{"formula": "HgMgSe₄Zn₂", "sg": "R3m, No. 160", "xc": "DFT-LDA", "remark": "doubtful: the gap is so narrow that the bands may be inverted", "electron effective mass m* [mₑ]": 0.05}
{"formula": "CdO₆SeZr", "sg": "P312, No. 149", "xc": "HLE16", "electron effective mass m* [mₑ]": 0.56}
{"formula": "TaCoSi", "sg": "F-43m", "xc": "DFT-LDA", "electron effective mass m* [mₑ]": 1.48}
{"formula": "Zn2SnTe3Se", "sg": "Cm", "xc": "HISS+SOC", "electron effective mass m* [mₑ]": 0.15}